amorphous SiO2, one Ne atom, at one cell's bottleneck, in a ring of 6 Si and 6 O atoms, centred 2.3 Å from the nearest atom of the undisturbed glass, closest contact Ne to O 2.51 Å, at the transition state
functional: r2SCAN+rVV10
remark: a learned potential made the glass
Bader effective charge of neon: -0.03 e
max. glass-atom displacement: 0.24 angstrom
energy cost of deforming the glass: 0.05 eV